Within HSE, tetragonal Li₃S₄V (space group I4̄2m, tetragonal) is found to have a calculated band gap of 2.62 eV. monoclinic O₈VYZr₂ (space group P2/c, monoclinic) was studied in r²SCAN, where its cell volume per atom equals 11.7 Å3/atom. monoclinic Gd₂MgNiO₆ (space group P2₁/c, monoclinic) was studied in r²SCAN, where its heat of formation equals -2.79 eV/atom. Within learned potential, on a structure that it relaxed and DFT didn't, the (011) monoclinic Ga₂MgRh surface (space group P2₁/c, monoclinic) is found to have an E_ads of CO (MLIP energy and geometry, no DFT relaxation) of -1.36 eV. Within r²SCAN, the (011̄8) rhombohedral Hf₂LuN₂ surface (space group R3̄m, rhombohedral) is found to have an E_surf of 1.92 J m⁻². Within HSE, Ca5(PO4)3Br (space group P63/m) is found to have a cell volume per atom of 13.4 Å3/atom. Within r2SCAN+rVV10, rhombohedral CaHf₂Li₂N₄ (space group R3̄m, rhombohedral) is found to have a heat of formation of -1.63 eV/atom. Within rev-vdW-DF2, the (0001) surface of ScTe2 (space group P-3m1) is found to have an electron work function of 5.82 eV. Within r²SCAN, the (11̄0) triclinic Na₃OSb surface (space group P1̄, triclinic) (remark: perhaps lowered by a distortion) is found to have an E_surf of 0.41 J m⁻². rhombohedral O₂₃P₆Sb₂Te (space group R3̄, rhombohedral) was studied in r2SCAN+rVV10, where its net magnetization equals 0.00 μB per atom. cubic AlCo₂₈ (space group I4̄3m, cubic) was studied in r²SCAN, where its bulk modulus K equals 216 GPa. Within r²SCAN, orthorhombic Bi₂Ca₃Fe₂O₉ (space group Cmc2₁, orthorhombic) is found to have a maximum local magnetic moment of 3.60 Bohr magnetons, a Js of 0.00 T and a min(E_non-FM) − EFM of -353 meV per magnetic atom.